Cr2AgS4 (Fd-3m), parallel spins / GGA-PBEsol / largest atomic spin magnetic moment: 2.664 Bohr magnetons / density of states within about 0.4 eV of the Fermi energy: 0.448 states/eV per atom / spin polarization P close to the Fermi level: 79.54 %
MnNiCl6 (P-31m) / HLE16 / largest atomic spin magnetic moment: 3.683 Bohr magnetons
Mg2Al2MnS6 (C2/m) / r²SCAN / largest atomic spin magnetic moment: 4.398 Bohr magnetons
cubic perovskite TlNiF3 (Pm-3m) / r²SCAN / largest atomic spin magnetic moment: 1.732 Bohr magnetons
V4S5Se2Te (P3m1) / HSE06+D3(BJ) / largest atomic spin magnetic moment: 1.272 Bohr magnetons
W2Fe3Si (P63/mmc), parallel spins / PBEsol+SOC / largest atomic spin magnetic moment: 1.362 Bohr magnetons / maximum absolute local orbital moment: 0.099 Bohr magnetons
LaNiO6Br (P312), constrained to the LaNiO6I lattice / LDA+U / largest atomic spin magnetic moment: 1.757 Bohr magnetons
Ti2Cu3 (I4/mmm), -1% biaxial strain in the (001) plane / HSE06 (remark: doubtful: the k-mesh, or the interpolation on it, may be too coarse) / largest atomic spin magnetic moment: 0.570 Bohr magnetons
MgV2O5 (Cmcm), 12 GPa / LAK / largest atomic spin magnetic moment: 1.017 Bohr magnetons
SrMn2Te3 (P-3m1) / HSE06 (remark: not the ground state) / largest atomic spin magnetic moment: 4.552 Bohr magnetons
Ti2VSSe5 (P3m1) / HSE06+D3(BJ) (remark: doubtful: the run may have ended in a false, metastable or unconverged electronic or spin state) / largest atomic spin magnetic moment: 1.357 Bohr magnetons
dicalcium manganate (Ca2MnO4) (I4/mmm) / r²SCAN (remark: not the ground state) / largest atomic spin magnetic moment: 2.507 Bohr magnetons; vs expt.: ordered moment = 2 μB (tetragonal, for Mn, 4.2 K)